First-principles data

| crystal | method | remark | electronic reaction energy [eV] | reaction free energy with each gas at 1 bar (200 °C) [eV] | reaction free energy with each gas at 1 bar (300 °C) [eV] | reaction free energy with each gas at 1 bar (400 °C) [eV] |
|---|---|---|---|---|---|---|
| WBr5(g) + 5/2 HCHO(g) → W(s) + 5/2 CO(g) + 5 HBr(g) | rev-vdW-DF2 | this method missed its lab check, putting depositions too far uphill | 1.95 | -1.08 | -1.61 | -2.14 |